Computed values

rSCAN gives Fe2CoPt3Rh2 (#25) a density of states within about 0.4 eV of the Fermi energy of 0.707 states/eV per atom, a spin polarization ratio near the Fermi energy of -7.73 % and a highest spin moment of any atom of 3.371 μB.
DFT (LDA) gives bcc Cr a density of states within about 0.4 eV of the Fermi energy of 0.737 states/eV per atom, a direction-averaged Drude plasma frequency of 7.738 eV and an orientationally averaged ρλ figure of merit of 5.337 10⁻¹⁶ Ω m².
DFT (LDA) gives TiRuRhCo (#47) a density of states within about 0.4 eV of the Fermi energy of 1.155 states/eV per atom.
DFT-PBE predicts that PtPdTe2Se2 (P2) (2 + 2 superlattice) has a density of states within about 0.4 eV of the Fermi energy of 0.396 states/eV per atom.
DFT-PBEsol predicts that ZrTaMo (Cmme) (2 + 2 superlattice) has a density of states within about 0.4 eV of the Fermi energy of 1.122 states/eV per atom.
DFT-PBEsol gives TaVNbCN2 (#38) (1 + 1 superlattice) a density of states within about 0.4 eV of the Fermi energy of 0.305 states/eV per atom.
DFT-PBE predicts that In (#194) has a density of states within about 0.4 eV of the Fermi energy of 0.473 states/eV per atom.
revTPSS gives TiVMo2N4 (P-6m2) (1 + 1 superlattice) a density of states within about 0.4 eV of the Fermi energy of 0.309 states/eV per atom.
DFT (LDA) predicts that TaNbAsP (Pmm2) (1 + 1 superlattice) has a density of states within about 0.4 eV of the Fermi energy of 0.253 states/eV per atom.
WC predicts that PdPtGe2 (#26) has a density of states within about 0.4 eV of the Fermi energy of 0.270 states/eV per atom.
optB88-vdW gives LaPt2GeSi (P4/nmm) a density of states within about 0.4 eV of the Fermi energy of 0.497 states/eV per atom.
WC predicts that Au2CuIn (Pmmm) has a density of states within about 0.4 eV of the Fermi energy of 0.293 states/eV per atom.
DFT-r2SCAN predicts that La6LuSc (#25) (1 + 1 superlattice) has a density of states within about 0.4 eV of the Fermi energy of 1.565 states/eV per atom.
DFT-PBEsol gives InAlPSb (#156) a density of states within about 0.4 eV of the Fermi energy of 0.131 states/eV per atom.
WC predicts that HfTiTa2Nb2C6 (P3m1) (1 + 1 superlattice) has a density of states within about 0.4 eV of the Fermi energy of 0.306 states/eV per atom.
DFT-PBE gives HfMgZn4 (#51) (2 + 2 superlattice) a density of states within about 0.4 eV of the Fermi energy of 0.494 states/eV per atom.